DFT results

| Compound | Symmetry | System | Functional | Largest displacement of a host atom [Å] |
|---|---|---|---|---|
| ordered Hf0.5Zr0.5O2 | P-4m2, No. 115 | neutral Zr self-interstitial, 24-atom cell | GGA-PBEsol | 0.209 |